Calculated properties

DFT-r2SCAN predicts that Hf6Cu7Zn16 (Fm-3m) has a magnetic moment of 0.0 μB per atom. r2SCAN+U predicts that Na₃Fe₃TiO₈ (P2/m) has a magnetic moment of 0.0 μB per atom.